Calculated properties

DFT-r2SCAN gives the (010) surface of Cr2FeP3 (space group Pnma) a surface energy γ of 1.68 J/m2.

DFT-r2SCAN gives the (110) surface of Ba2NiAs2 (space group Cmcm) (no spin) a surface energy γ of 0.54 J/m2.

DFT-r2SCAN gives the (101) surface of TaPtCu (space group Pnma) a surface energy γ of 2.01 J/m2.

DFT-r2SCAN gives a TaRhCu(013) slab (space group Imm2, #44) a surface energy γ of 2.47 J/m2.